Simulation summary

Compound; Symmetry; Functional; Result
Y4C2Te; No. 166; r²SCAN+rVV10; "yttrium 4d density of states at the Fermi energy per eV per yttrium atom 0.60; carbon 2p density of states at the Fermi energy per eV per carbon atom 0.075; tellurium 5s density of states at the Fermi energy per eV per tellurium atom 0.001; tellurium 5p density of states at the Fermi energy per eV per tellurium atom 0.058"
BaMg2Al2; I4/mmm; DFT-r2SCAN; "reflectance at 450 nm 50 %; reflectance at 550 nm 52 %; reflectance at 633 nm 58 %; reflectance at 650 nm 59 %"
Y4GeTe3; No. 139; r²SCAN+rVV10; "principal EFG component V_zz at the Ge site -5.55 ×10²¹ V/m²; EFG asymmetry (Ge) 0.00; size of the Ge NMR quadrupolar coupling C_Q 26.3 MHz; Ge NQR frequency ν_NQR (highest line) 4.39 MHz"
InTi4PN2; No. 187; DFT-r2SCAN; ΔH_f -1.39 eV per atom
intermetallic Tb4PdGa12; No. 229; DFT-r2SCAN; "4p orbital population per Ga atom (occupied states) 2.0; occupied Ga 4p band center relative to the Fermi level -3.42 eV"
Mg2TiSnO6 (magnesium titanium tin oxide); No. 146; DFT-r2SCAN; "theoretical direct gap E_g^dir 3.80 eV; theoretical band gap including spin-orbit coupling 3.69 eV"
Sc6Sb3AsSe2; No. 12; DFT-r2SCAN; "shortest Sc–As bond length 2.74 Å; shortest Sc–Se bond length 2.80 Å; shortest Sc–Sb bond length 2.88 Å"
BiSc2IrO8; Cmmm; r²SCAN shifted to the HSE06 gap; "refractive index at 589 nm for light polarized along a 3.03; RI at 589 nm (along b) 2.56; c-axis refractive index at 589 nm 3.14"
La3Rb4SbS8; No. 166; r²SCAN+rVV10 shifted to the HSE06 gap; "threshold energy for direct absorption of 1 per micrometer 3.01 eV; theoretical energy difference ΔE (absorption onset minus band gap) 0.17 eV; threshold energy for direct absorption of 10 per micrometer 3.18 eV; direct absorption coefficient at 589 nm 0.00 per μm; limiting efficiency of a 0.5-micrometre-thick solar cell based on the direct absorption spectrum 4.2 %"
Fr3Al2H9 (francium aluminum hydride); No. 194; DFT-r2SCAN; electron effective mass 0.48 mₑ
PbSi7P10; No. 1; DFT-r2SCAN; "shortest Si–P bond length 2.22 Å; shortest Pb–P bond length 2.78 Å"
La2PdGa3Ge4 (lanthanum palladium gallium germanide); No. 115; DFT-r2SCAN; "principal EFG component V_zz at the La site 3.08 ×10²¹ V/m²; EFG asymmetry (La) 0.25; size of the La NMR quadrupolar coupling C_Q 15.3 MHz; La NQR frequency ν_NQR (highest line) 3.27 MHz; principal EFG component V_zz at the Pd site -2.31 ×10²¹ V/m²; EFG asymmetry (Pd) 0.00"
Sr2AgZn4Si3; P-4m2; DFT-r2SCAN; "average volume of strontium atoms by Bader partitioning 18.3 Å3; average volume of silver atoms by Bader partitioning 21.7 Å3; average volume of zinc atoms by Bader partitioning 16.5 Å3; average volume of silicon atoms by Bader partitioning 23.2 Å3"
Cs3RbZn2Cl8 (cesium rubidium zinc chloride); No. 164; r²SCAN+rVV10; "m_e* in the ab plane 0.43 mₑ; m_e* along c 0.42 mₑ"
Ba3Pd2O7 (barium palladium oxide); No. 139; DFT-r2SCAN; DOS at the Fermi level 0.56 per eV per atom
intermetallic MgHfPtCu; No. 216; DFT-r2SCAN; "hafnium 5d density of states at the Fermi energy per eV per hafnium atom 1.12; platinum 5d density of states at the Fermi energy per eV per platinum atom 0.22; copper 3d density of states at the Fermi energy per eV per copper atom 0.16"
Zr3RuIr2Ga3; P-62m; DFT-r2SCAN; "small-sphere absorption in water over the 400–700 nm range 8.0 μm²/μm³; small-sphere absorption in water over the 700–1350 nm range 6.2 μm²/μm³"
intermetallic TmIrSn; No. 189; DFT-r2SCAN; "λ at the reflectance dip 630 nm; R_min at the reflectivity dip 38 %"
Pd5Zn2Sb (palladium zinc antimonide); No. 42; DFT-r2SCAN; DOS at the Fermi level 0.35 per eV per atom
ScNiPdPt; Pmmm; DFT-r2SCAN; DOS at the Fermi level (SOC included) 0.71 per eV per atom
Ba2V2F11 (barium vanadium fluoride); No. 145; r²SCAN+U; total magnetic moment per atom 0.20 μB per atom
intermetallic Mg4In7Bi; No. 12; DFT-r2SCAN; maximum ρλ over the transport axes 17.6 ×10⁻¹⁶ Ω m²
Ir2YLaB2N2; No. 99; DFT-r2SCAN; "average Bader charge of La 1.80 e; average Bader charge of Y 1.97 e; average Bader charge of Ir -0.71 e; average Bader charge of B 0.85 e; average Bader charge of N -2.03 e"
intermetallic ScCu2Zn2Ga2; No. 12; DFT-r2SCAN; volume per atom 15.1 A^3/atom